| crystal | symmetry | theory | result | experiment |
|---|---|---|---|---|
| Cs3Li2GeAsP2 | C222 | rev-vdW-DF2 | D_calc 4.16 g cm⁻³; energy relative to the most stable decomposition products 29 meV/atom | - |
| Ba7BiCu4Ir4O24 | P42 | r2SCAN+U | D_calc 8.00 g cm⁻³; energy relative to the most stable decomposition products 21 meV/atom | - |
| Ti20S21 | Pmm2 | r2SCAN+rVV10 | D_calc 4.41 g cm⁻³; energy relative to the most stable decomposition products 31 meV/atom; atomisation energy per atom 5.64 eV/atom; DOS at EF 0.14 per eV per atom | - |
| Lu12Zr10GeSiO42 | Cm | r²SCAN | D_calc 6.24 g cm⁻³; energy relative to the most stable decomposition products 120 meV/atom; atomisation energy per atom 7.17 eV/atom | - |
| Ni3Pt8Cu | C2/m | r²SCAN | D_calc 17.88 g cm⁻³; energy relative to the most stable decomposition products 19 meV/atom; atomisation energy per atom 5.40 eV/atom; DOS at EF 0.71 per eV per atom | - |
| NbFeSn | P-62m | r²SCAN | D_calc 8.85 g cm⁻³; energy relative to the most stable decomposition products 165 meV/atom; atomisation energy per atom 4.73 eV/atom; DOS at EF 0.49 per eV per atom | - |
| Cu3Ga | Pmmn | r²SCAN | D_calc 8.93 g cm⁻³; energy relative to the most stable decomposition products -3 meV/atom; atomisation energy per atom 3.73 eV/atom; DOS at EF 0.30 per eV per atom | - |
| HfTa2Hg | P4/nmm | r²SCAN | D_calc 15.62 g cm⁻³; energy relative to the most stable decomposition products 59 meV/atom; atomisation energy per atom 5.69 eV/atom; DOS at EF 0.96 per eV per atom | - |
| Tb3Pd3Ga8 | Immm | r²SCAN | D_calc 8.91 g cm⁻³; energy relative to the most stable decomposition products 0 meV/atom; DOS at EF 0.38 per eV per atom | - |
| Ti4Co7Ge4 | P-43m | r²SCAN | D_calc 7.81 g cm⁻³; energy relative to the most stable decomposition products 21 meV/atom; atomisation energy per atom 4.99 eV/atom; DOS at EF 0.41 per eV per atom | - |
| CaBiMgO2(AsO4) | Pnma | r²SCAN | D_calc 5.21 g cm⁻³; energy relative to the most stable decomposition products 7 meV/atom; atomisation energy per atom 4.80 eV/atom | - |
| Ti5CoSb2 | I4/mcm | r²SCAN | D_calc 6.50 g cm⁻³; energy relative to the most stable decomposition products 40 meV/atom; atomisation energy per atom 4.63 eV/atom; DOS at EF 0.94 per eV per atom | - |
| Os2TiGe | Fm-3m | r²SCAN | D_calc 14.77 g cm⁻³; energy relative to the most stable decomposition products 3 meV/atom; atomisation energy per atom 6.63 eV/atom | - |
| monoclinic LiVO3 | C2/c | r²SCAN | D_calc 3.03 g cm⁻³; energy relative to the most stable decomposition products -4 meV/atom; atomisation energy per atom 5.48 eV/atom | density = 3.0005 g/cm³ (monoclinic) |
| LaTaSiO6 | P312 | r²SCAN | D_calc 6.49 g cm⁻³; atomisation energy per atom 6.99 eV/atom | - |
| Ni4Ga3Ge4 | R3m | r²SCAN | D_calc 7.67 g cm⁻³; atomisation energy per atom 4.11 eV/atom; DOS at EF 0.301 per eV per atom | - |
| TlBaBiTeO6 | P4/nmm | r2SCAN+rVV10 | D_calc 8.43 g cm⁻³; energy relative to the most stable decomposition products 1 meV/atom; atomisation energy per atom 4.34 eV/atom | - |
| Ba5NiBi2 | Pbam | r²SCAN | D_calc 5.84 g cm⁻³; energy relative to the most stable decomposition products 56 meV/atom; atomisation energy per atom 3.14 eV/atom; DOS at EF 0.38 per eV per atom | - |
| Ba2Ca3Sb3 | P63/mcm | r2SCAN+rVV10 | D_calc 4.32 g cm⁻³; energy relative to the most stable decomposition products 84 meV/atom; atomisation energy per atom 3.58 eV/atom | - |
| Ti7SnO16 | P21/m | r²SCAN | D_calc 4.19 g cm⁻³; energy relative to the most stable decomposition products 21 meV/atom; atomisation energy per atom 6.52 eV/atom | - |
| Mg2Sn3Se8 | P4332 | r2SCAN+rVV10 | D_calc 5.01 g cm⁻³; energy relative to the most stable decomposition products 123 meV/atom; atomisation energy per atom 3.36 eV/atom | - |
| RbNa2 | P6/mmm | r²SCAN | D_calc 1.33 g cm⁻³; energy relative to the most stable decomposition products 49 meV/atom; atomisation energy per atom 0.92 eV/atom; DOS at EF 0.56 per eV per atom | - |
| GaNb7O12 | P-1 | r²SCAN | D_calc 5.68 g cm⁻³; energy relative to the most stable decomposition products 39 meV/atom; atomisation energy per atom 6.62 eV/atom | - |
| SrMn15TeS15 | R3m | HSE06 | D_calc 4.22 g cm⁻³; energy relative to the most stable decomposition products 87 meV/atom | - |
| CsGa(SeO4)2 | P-3 | r2SCAN+rVV10 | D_calc 4.29 g cm⁻³; energy relative to the most stable decomposition products -48 meV/atom; atomisation energy per atom 3.96 eV/atom | - |
| YS2 | P21/c | r²SCAN | D_calc 4.19 g cm⁻³; atomisation energy per atom 5.33 eV/atom | YS2 (phase not stated): density = 4.35 g/cm³ (x-ray) |
| BaAu2O2 | I41/amd | r2SCAN+rVV10 | D_calc 10.02 g cm⁻³; energy relative to the most stable decomposition products 102 meV/atom; atomisation energy per atom 4.39 eV/atom | - |
| Ba8Fe3GaS16 | Pm | r2SCAN+rVV10 | D_calc 4.28 g cm⁻³; energy relative to the most stable decomposition products 46 meV/atom; atomisation energy per atom 4.68 eV/atom; DOS at EF 0.16 per eV per atom | - |
| ScNb2N3 | C2/m | r²SCAN | D_calc 6.96 g cm⁻³; energy relative to the most stable decomposition products 146 meV/atom; atomisation energy per atom 6.76 eV/atom; DOS at EF 0.35 per eV per atom | - |
| Sc2Ni2In | Cmmm | r²SCAN | D_calc 6.16 g cm⁻³; energy relative to the most stable decomposition products 6 meV/atom; atomisation energy per atom 4.49 eV/atom; DOS at EF 0.58 per eV per atom | - |
| Ag2CdSnSeS3 | Cm | r2SCAN+rVV10 | D_calc 5.18 g cm⁻³; energy relative to the most stable decomposition products 23 meV/atom; atomisation energy per atom 3.30 eV/atom | - |
| BiAl(BO3)2 | R-3 | r²SCAN | D_calc 5.76 g cm⁻³; energy relative to the most stable decomposition products 3 meV/atom; atomisation energy per atom 6.01 eV/atom | - |